compound	space group	theory	mass that the first step gives off as Se [%]
Sr<sub>27</sub>Se<sub>20</sub>S<sub>6</sub>	Fm-3m	r²SCANh	38.2